First-principles data

r2SCAN predicts that Mg4WTe3O16 [C2] (-1% biaxial strain in the (001) plane) (remark: doubtful) has a hole effective mass (harmonic mean over directions) of 6.915 m₀. r2SCAN-L gives LiBiO3 [R3c] a hole effective mass (harmonic mean over directions) of 2.071 m₀. optB88-vdW predicts that PdBaS₂ [Cmcm, no. 63] (ε_biax = -3% in the (001) plane) (remark: doubtful) has a hole effective mass (harmonic mean over directions) of 1.270 m₀. vdW-DF predicts that GaBiO₃ [P4mm, no. 99] has a hole effective mass (harmonic mean over directions) of 0.727 m₀. PBEsol predicts that Sr3In2O6 [I4/mmm] (+1.5% biaxial strain in the (001) plane) has a hole effective mass (harmonic mean over directions) of 0.889 m₀, an E_strain of 4.688 meV atom⁻¹ and a mean biaxial stress (tension positive) of 3.330 GPa. PBEsol predicts that Cu₂TlCsBr₄ [I222, no. 23] has a hole effective mass (harmonic mean over directions) of 2.371 m₀, a modulus of rigidity (Hill average) of 2.63 GPa, a Hill-averaged Young's modulus of 7.21 GPa, a VRH Poisson's ratio of 0.369 and a longitudinal wave speed c_L in a polycrystal of 1.609 km s⁻¹. r2SCAN gives KBe4As3 [P4/mmm] a hole effective mass (harmonic mean over directions) of 0.284 m₀. r2SCAN+D3(BJ) gives C₄H₆N₄O₃S₂ [P1̄, no. 2] (6 GPa) (remark: doubtful) a hole effective mass (harmonic mean over directions) of 4.008 m₀.